{"compound": "V-Ru-Ir compound V4Ru4Ir5", "space_group": "#87", "system": "(100) facet, 9.7 Å thick", "method": "HSE12s", "electronic DOS in a window of about ±0.2 eV centered on the Fermi energy [states/eV per atom]": 0.715}
{"compound": "barium zirconium oxide BaZrO3", "space_group": "#167", "system": "substitutional Ta impurity at the Zr site, 1 of 6 replaced", "method": "r2SCAN+rVV10", "remark": "doubtful", "total magnetization of the cell [Bohr magnetons]": 0.251, "largest on-site spin moment [Bohr magnetons]": 0.065}
{"compound": "lanthanum scandium bismuth oxide LaScBi2O6", "space_group": "#146", "system": "substitutional Cd impurity at the Bi site (site 2 of 2), 1 of 6 replaced", "method": "SCAN+rVV10", "remark": "doubtful: it includes the strain energy of another functional's geometry", "ΔE_sub [eV]": 0.70}
{"compound": "copper gallium aluminum oxide CuGa3Al2O8", "space_group": "#44", "system": "substitutional S impurity at the O site (next to 2 Al and 2 Ga), 1 of 16 replaced", "method": "LDA", "remark": "doubtful: it includes the strain energy of another functional's geometry", "ΔE_sub [eV]": 3.68}
{"compound": "Cd3Zn3Se5Te", "space_group": "#156", "system": "substitutional Ga impurity at the Zn site (site 2 of 3), 1 of 12 replaced", "method": "r²SCAN", "remark": "doubtful: the moment doesn't fit the electron count, so bands are partly filled on this k-mesh", "total magnetization of the cell [Bohr magnetons]": 0.556, "largest on-site spin moment [Bohr magnetons]": 0.141}
{"compound": "ZrNbMoN3", "space_group": "P-3m1", "system": "Sn substituting for Mo, 1 in 8", "method": "r²SCAN", "ΔE_sub [eV]": 3.10}
{"compound": "aluminum indium selenide AlInSe5", "space_group": "#9", "method": "rev-vdW-DF2", "volume [A^3/atom]": 26.3}
{"compound": "CoNiGeSi", "space_group": "#25", "method": "PET-OMat-S (machine-learned potential)", "remark": "doubtful: it relaxed to a cell whose proportions differ from the given one's by over 8%", "frequency of the lowest Γ-point optical mode (negative values denote imaginary frequencies) [1/cm]": 143.1}
{"compound": "platinum silver telluride Pt3Ag3Te8", "space_group": "#166", "system": "substitutional P impurity at the Te site (next to 1 Ag and 3 Pt), 1 of 16 replaced", "method": "LDA", "electronic DOS in a window of about ±0.4 eV centered on the Fermi energy [states/eV per atom]": 0.531}
{"compound": "CsTiO6I", "space_group": "#149", "system": "(11-20) facet, 10.4 Å thick", "method": "r2SCAN+D3(BJ)", "E_vac − E_CBM [eV]": 5.23}
{"compound": "beryllium copper sulfide BeCu3S4", "space_group": "#215", "method": "GAM", "formation enthalpy [eV atom⁻¹]": -0.08}
{"compound": "Ba5Zn4Ga", "space_group": "P4/mmm", "system": "(110) surface, 11.3 Å film", "method": "r2SCAN+SOC", "electron work function [eV]": 2.45}
{"compound": "In3BN4", "space_group": "#215", "system": "substitutional Be impurity at the B site, 1 of 8 replaced", "method": "r²SCAN", "ΔE_sub [eV]": 0.07}
{"compound": "cesium potassium bromide CsK2Br3", "space_group": "#164", "system": "substitutional Se impurity at the Br site (next to 6 K), 1 of 12 replaced", "method": "HSE", "ΔE_sub [eV]": 2.81}
{"compound": "zirconium titanium tin selenide Zr2TiSn2Se10", "space_group": "#156", "method": "r2SCANh", "theoretical largest energy gap near the Fermi level [eV]": 0.885, "theoretical HOMO-LUMO energy gap ΔEHL [eV]": 0.885}
{"compound": "CuIn2AsS2", "space_group": "#119", "system": "(100) facet, 8.1 Å thick", "method": "HSE12", "theoretical minimum direct band gap [eV]": 0.906}